Simulation summary

gaseous Cr(CO)3(NMe3), name: tricarbonyl(trimethylamine)chromium / ωB97M-V//ωB97X-D3(BJ) (remark: not checked against measurements; a ground state's spin is unsure) / first adiabatic ionization energy 5.54 eV
gaseous Co(C2Me2)(CO)2, name: (2-butyne)dicarbonylcobalt / ωB97M-V//ωB97X-D3(BJ) (remark: not checked against measurements) / first adiabatic ionization energy 6.51 eV
gaseous BCl2(NHtBu), name: (tert-butylamino)dichloroborane / CCSD(T)//ωB97X-D3(BJ) (remark: not checked against measurements) / first adiabatic ionization energy 9.42 eV
gaseous Zr(OMe)4(NHMe2), name: (dimethylamine)tetramethoxozirconium / r²SCAN-D4//ωB97X-D3(BJ) (remark: not checked against measurements; DFT may falsely share the charge between the ion's pieces) / adiabatic ionization potential (cation consists of loosely bound fragments) 7.44 eV
gaseous Fe(CO)3(thf), name: tricarbonyl(tetrahydrofuran)iron / r²SCAN-D4//ωB97X-D3(BJ) (remark: not checked against measurements; a ground state's spin is unsure) / first adiabatic ionization energy 6.88 eV
gaseous SnCl4(PH3), name: tetrachloro(phosphine)tin / CCSD(T)//ωB97X-D3(BJ) (remark: not checked against measurements; DFT may falsely share the charge between the ion's pieces) / adiabatic ionization potential (cation consists of loosely bound fragments) 9.27 eV
gaseous VCl2(NHtBu), name: (tert-butylamido)dichlorovanadium / ωB97M-V//ωB97X-D3(BJ) (remark: not checked against measurements) / first adiabatic ionization energy 8.13 eV
gaseous WI6, name: tungsten hexaiodide / ωB97M-V//ωB97X-D3(BJ) (remark: not checked against measurements; the neutral has a lower form) / adiabatic ionization potential with rearrangement of the cation 7.05 eV
gaseous Cr(CO)4(PH3), name: tetracarbonyl(phosphine)chromium / ωB97M-V//ωB97X-D3(BJ) (remark: not checked against measurements; far from the other functionals; the double hybrid and the other functionals disagree; a ground state's spin is unsure) / first adiabatic ionization energy 6.73 eV
gaseous NbCl4(OtBu), name: (tert-butoxo)tetrachloroniobium / PBE0-D3(BJ)//ωB97X-D3(BJ) (remark: not checked against measurements; the ion is at best metastable) / first adiabatic ionization energy 9.27 eV
gaseous Zr(OMe)3(NCMe), name: (acetonitrile)trimethoxozirconium / ωB97M-V//ωB97X-D3(BJ) (remark: not checked against measurements) / first adiabatic ionization energy 4.58 eV